Computed values

Within r²SCAN, ordered Li2GeSe2.5S0.5 in P1, triclinic (remark: doubtful: it includes the strain energy of another functional's geometry) is found to have an excess enthalpy over a mechanical mixture of Cc Li2GeS3 and Cc Li2GeSe3 of 11.07 meV/atom.